{"compound": "Ruddlesden-Popper Sr2TiO4", "space_group": "I4/mmm", "system": "Bi substituting for Sr, 1 in 10", "method": "r2SCAN", "lattice constant a [Å]": 3.908, "lattice constant c [Å]": 12.62, "mean distance from the doped site to its 9 nearest neighbours [Å]": 2.693, "change in volume per atom [%]": 0.762}
{"compound": "AlInSe2", "space_group": "P-1, no. 2", "method": "PBEsol", "hole mass (harmonic mean over directions) [m_e]": 0.321, "shear modulus (Hill average) [GPa]": 11.99, "Young's modulus (Hill average) [GPa]": 30.44, "Poisson's ratio (Hill average)": 0.269, "longitudinal speed of sound in a polycrystal [km/s]": 2.810, "transverse speed of sound in a polycrystal [km/s]": 1.579}
{"compound": "U4ReOsAl6", "space_group": "P-3m1", "method": "rVV10", "remark": "doubtful: the cells may differ in a second way, such as a distortion that only some of them made, so their differences needn't come from the stated change", "net magnetic moment [μB per atom]": 0.69}
{"compound": "AlAgZr", "space_group": "Cmcm, no. 63", "system": "(110) surface, 9.1 Å thick", "method": "r2SCAN-L", "remark": "doubtful: it includes the strain energy of another functional's geometry", "surface energy [J/m²]": 1.66}
{"compound": "SnPbK2As2", "space_group": "P3m1, no. 156", "system": "(11-20) surface, 10.5 Å thick", "method": "HISS+SOC", "electron affinity [eV]": 2.90}
{"compound": "AlIn4Sb5", "space_group": "I-4m2, no. 119", "system": "(100) surface, 6.9 Å thick", "method": "HSE06", "ionization potential [eV]": 4.98}
{"compound": "LiIO3", "space_group": "P3, no. 143", "system": "V_Li (q = 0), 30-atom supercell, elemental reference states", "method": "r2SCAN", "formation energy [eV]": 5.49}
{"compound": "Sc3PdAl3Si2", "space_group": "P-62m", "system": "(10-10) surface, 17.1 Å film", "method": "WC", "density of states within about 0.2 eV of the Fermi level [states/eV per atom]": 0.392}
{"compound": "ZnHgS2", "system": "slab cut parallel to the (100) plane, film thickness ~10 Å, plane indexed on the ordered lattice, Se replacing the outermost S atoms", "method": "PBEsol+D3", "calculated smallest direct gap [eV]": 1.509}
{"compound": "Ni3NbCa2As4", "space_group": "P-4m2, no. 115", "system": "V_As (q = 0) (site 3 of 3), 30-atom supercell, elemental reference states", "method": "SevenNet-l3i5 (machine-learned potential)", "formation energy [eV]": 3.34}
{"compound": "Ag2Pd5Zr", "space_group": "I4/mmm, no. 139", "method": "HSE12", "calculated band gap [eV]": 0.00}
{"compound": "NbVAu10", "space_group": "C2/m", "method": "AM05", "remark": "not the ground state", "largest spin moment on one atom [μB]": 2.248}
{"compound": "Ni2GaS3", "space_group": "Cc", "system": "(010) surface, 10.8 Å film", "method": "PBEsol", "density of states within about 0.2 eV of the Fermi level [states/eV per atom]": 0.729}
{"compound": "HfNb5Mn4Ru2", "space_group": "Imm2", "system": "middle pair", "method": "HSE06", "density of states within about 0.4 eV of the Fermi level [states/eV per atom]": 0.274}
{"compound": "Sc2SiGeO7", "space_group": "P2_1, no. 4", "method": "M05-2X", "calculated band gap [eV]": 9.98}
{"compound": "In3AsSSe2", "space_group": "Pmn21", "system": "(100) surface, 10.3 Å film", "method": "HSE06", "calculated band gap [eV]": 1.82}
{"compound": "Ti2PbO5", "space_group": "Pmmn, no. 59", "system": "V_O (q = 0) (2-fold site), 32-atom supercell", "method": "HSE06", "mean outward shift of the defect site's first shell of neighbours [Å]": 0.058, "largest shift of a host atom [Å]": 0.156}
{"compound": "Al5Co2Ta", "space_group": "I4/mmm, no. 139", "system": "(100) surface, 5.8 Å thick", "method": "r2SCAN", "remark": "doubtful", "spin polarisation near the Fermi level [%]": -13.98}
{"compound": "Bi2ZrHf3P2", "space_group": "P3m1, no. 156", "system": "(11-20) surface, 9.5 Å thick", "method": "HSEsol", "calculated band gap [eV]": 0.00}
{"compound": "CuNiCo", "space_group": "P4mm, no. 99", "system": "(110) surface, 5.2 Å thick", "method": "MACE-MPA-0 (machine-learned potential)", "surface energy [J/m²]": 2.02}
{"compound": "Heusler SnCuRh2", "method": "LDA", "density of states within about 0.2 eV of the Fermi level [states/eV per atom]": 0.391, "mean Fermi velocity [10⁵ m/s]": 5.198}
{"compound": "VW3S7Se", "space_group": "Pm, no. 6", "system": "v_S (q = 0) (site 3 of 7), 24-atom supercell, elemental reference states", "method": "rVV10", "formation energy [eV]": 3.14}
{"compound": "Ca3Gd4O9", "space_group": "R3", "system": "Bi substituting for Ca (site 3 of 3), 1 in 6", "method": "PBEsol", "lattice constant a [Å]": 5.825, "lattice constant c [Å]": 25.36, "mean distance from the doped site to its 3 nearest neighbours [Å]": 2.316, "change in volume per atom [%]": 1.202}
{"compound": "TaZr2Se5Te", "space_group": "P1, no. 1", "method": "rVV10", "density of states within about 0.4 eV of the Fermi level [states/eV per atom]": 0.397}